Computed values

According to HISS, interstitial-type O defect near the boundary of non-crystalline Al2O3 on non-crystalline In3GaZn2O8 (in a-Al2O3 2.9 Å from interface 2, nearest neighbours 2 Al + 1 In when q = +2, 2 Al + 1 Zn when q = -2) (remark: one site in one model; includes a wider rearrangement of the stack; the defect moves or rebonds away from this site; not converged with the cell's size; its depth differs with its charge; the same calculation in HSE06 missed its lab check) has an Et − Ev (0/-2), a-In3GaZn2O8 of 1.89 eV. At the TASK level, interstitial-type In defect near the boundary of non-crystalline HfO2 on non-crystalline In3GaZn2O8 (5.3 Å into the amorphous HfO2 from interface 1, bonded to 6 O at charge +3, bonded to 1 Hf + 4 O at charge +1) (remark: one site in one model; a metastable level in HSE06; includes a wider rearrangement of the stack; the defect moves or rebonds away from this site; not converged with the cell's size; the same calculation in HSE06 missed its lab check) shows an Et − Ev (+2/+1), a-In3GaZn2O8 of 1.20 eV.